First-principles data

With r2SCAN+rVV10, we obtain for a single Zr adatom on Mo(211) (remark: the slab's magnetism may be an artefact) a shortest distance to an Mo atom at the most stable adsorption site of 2.69 Å, a perpendicular height over the clean surface's highest atom, in the most favorable site of 1.36 Å, a net Bader charge at the lowest-energy adsorption site of 0.83 e and a size of the adatom's Hirshfeld spin moment at its lowest-energy binding site of 0.01 μB.